Computed values

The Ba_{Zr} defect in monoclinic zirconium oxide (P2₁/c) was studied in r2SCAN with HSE06 band edges + a polaron self-interaction correction (remark: such peaks were too low in GaN), where its Eem (radiative e⁻ capture, initial charge -1) equals 2.32 eV.